{"compound": "vacant O site near the boundary between non-crystalline SiO₂ and non-crystalline InGaZnO₄ (model 2)", "system": "1.2 Å into the amorphous InGaZnO4 from interface 1, total charge +1, reaction: H in the O vacancy → the vacancy + H on a nearby anion", "method": "r²SCAN + harmonic transition-state theory", "remark": "one path at one site in one model; only H's modes are counted; no tunnelling; not checked against measurements", "hydrogen/deuterium rate ratio of the forward reaction at 125 °C": 1.8, "hydrogen/deuterium rate ratio of the forward reaction at 400 °C": 1.6}
{"compound": "transfer of one hydrogen atom from adsorbed Mo(NH)(OH) to the Mo/N-terminated β-Mo₂N(001) surface to leave adsorbed MoO(NH)", "method": "optB88-vdW//rev-vdW-DF2", "remark": "the same calculation in rev-vdW-DF2 missed its lab check", "barrier height from the adsorbed reactant to the transition state [eV]": 0.93}
{"compound": "Br in place of one Al atom 2.3 Å below the Al-terminated θ-CuAl2(001) surface", "system": "Br relaxes off the site", "method": "RPBE on rescaled rev-vdW-DF2 geometries", "remark": "the same calculation in rev-vdW-DF2 missed its lab check on pure metals; metastable, as a structure with a displaced host atom lies over 1 eV lower", "incorporation energy of Br in place of Al (Br supplied by gaseous HBr minus ½ H₂, displaced atom going to crystalline Al) [eV]": 2.77, "E_seg (vs. equivalent site 4.7 Å deep, negative when this site is preferred) [eV]": 0.32}
{"compound": "gas-phase DI channel e⁻ + HOCl → 2e⁻ + OH⁺ + Cl", "method": "B2GP-PLYP-D3(BJ)//ωB97X-D3(BJ)", "remark": "not checked against measurements", "thermochemical reaction threshold ΔE(0 K) [eV]": 15.13}
{"compound": "a-InGaZnO₄ cooled at a rate of 3 × 10¹² K/s", "system": "O atom (bonded to 1 In, 1 Ga and 1 Zn; 3.81 Å from the defect) at an O vacancy holding one H (charge -1; as H on metal; the missing O was bonded to 2 In and 1 Zn; nearest metals In at 1.8 Å, In at 1.8 Å, Zn at 2.0 Å, Ga at 3.0 Å and Ga at 3.4 Å)", "method": "DFT (r2SCAN)", "remark": "not checked against measurements; a learned potential made the glass; metals trap two of the electrons, and in HSE06 such forms are almost never as stable as charge +1; without the cell's charged background, about 0.2 eV higher per unit of positive charge; with the core hole its sign may differ", "initial-state contribution to the O 1s binding energy shift from the average over O atoms in the defect-free film [eV]": -0.24, "ΔEB(O 1s, initial state) with respect to the same site in the defect-free cell [eV]": 0.01}
{"compound": "octafluorocyclobutane adsorbed on hydroxylated α-Al2O3(0001), with 15.3 bridging OH per nm²", "system": "non-dissociative adsorption, θ = 0.73 nm⁻²", "method": "ωB97M-V//r²SCAN+rVV10", "remark": "not checked against measurements", "E_ads (negative for stable adsorption) [eV]": -0.46}
{"compound": "hydroxylated monoclinic HfO2(-111), with 2.3 terminal OH and 2.3 bridging OH per nm²", "system": "C atom (bonded to 3 H and N; one of 2 alike) of intact adsorbed HNMe2, coverage 0.76 per nm²", "method": "HSE06 ΔSCF on r²SCAN+rVV10 geometries", "remark": "not checked against measurements", "core-level C 1s binding-energy shift (relative to C bonded to 3 H and N in gaseous HNMe2) [eV]": -0.76}
{"compound": "a-InGaZnO (In:Ga:Zn = 2:1:3)", "system": "Zn atom (neighbours O at 2.00, 2.01 and 2.08 Å; H at 1.58 Å; nearest metal Zn at 3.08 Å; 1.58 Å from the defect) at interstitial H (charge -1; as H on metal; nearest metals Zn at 1.6 Å, Zn at 1.9 Å, Zn at 2.8 Å, Zn at 3.0 Å and In at 3.1 Å)", "method": "r²SCAN ΔSCF", "remark": "not checked against measurements; a learned potential made the glass; the structure isn't a minimum in HSE06; usually not the lowest form at this charge; without the cell's charged background, about 0.2 eV higher per unit of positive charge", "Zn 2p core-level binding energy shift relative to the Zn average in the defect-free film [eV]": 0.64}
{"compound": "Si dangling bond with two Si back bonds and one O back bond near the Si(001)/Al₂O₃ interface after F addition", "system": "0.6 Å inside the Si from interface 1, where its top (001) surface meets Al₂O₃", "method": "HISS", "remark": "one site in one model; shallow levels aren't counted; a lower structure may be missing", "single stable charge state over the full range of EF in the Si gap [e]": 0.00}
{"compound": "gas-phase dipolar dissociation e⁻ + Mo(NH₃) → NH₃⁺ + Mo⁻ + e⁻", "method": "B2GP-PLYP-D3(BJ)//ωB97X-D3(BJ)", "remark": "not checked against measurements; a ground state's spin is unsure", "thermochemical reaction threshold ΔE(0 K) [eV]": 9.74}
{"compound": "aqueous equilibrium [In(C6H5N3)(H2O)5]³⁺ + H2O ⇌ [In(C6H4N3)(H2O)6]²⁺ + H⁺", "system": "ligand, in any protonation state: benzotriazole", "method": "PBE0-D3(BJ)/SMD//B3LYP-D4 with no outer waters and a literature proton hydration energy", "remark": "the same calculation in ωB97M-V/SMD missed its lab check; the method's mean absolute error on like measurements is 4.1 log units", "dissociation constant (pKa, 25 °C)": 5.4}
{"compound": "the aqueous cleavage of the Si-O bond of Si(OH)3-OAl(OH)3⁻ (a cluster model of a silicate of Al) by OH⁻", "system": "3 further explicit waters, etchant at 1 mol/L, associative path", "method": "PBE0-D3(BJ)/SMD//B3LYP-D4", "remark": "this method missed its lab check; continuum solvation is poor at so high a charge; the metal has fewer neighbors than in many solids, so may react far more easily than its film; the metal may hold too few waters; forms with a further bridge, which can be much lower, were left out", "Δ‡G at 25 °C (greatest increase from the reactants or any preceding local minimum) [kJ/mol]": 77.4, "log10 of the reaction rate per bond in 1/s from the Eyring equation at 25 °C with 1 M etchant": -0.8}